r2SCAN gives LaBiO4 (C2/c, monoclinic) a net magnetic moment μ of 0.00 μB per atom. r2SCAN+rVV10 predicts that NiP2Se7 (P212121) has a net magnetic moment μ of 0.00 μB per atom. HSE06 gives SrSnTa2O7 (Ima2, orthorhombic) a net magnetic moment μ of 0.00 μB per atom. r2SCAN predicts that YCoZn4 (R3m, rhombohedral) (remark: the magnetic order is undecided) has a net magnetic moment μ of 0.00 μB per atom.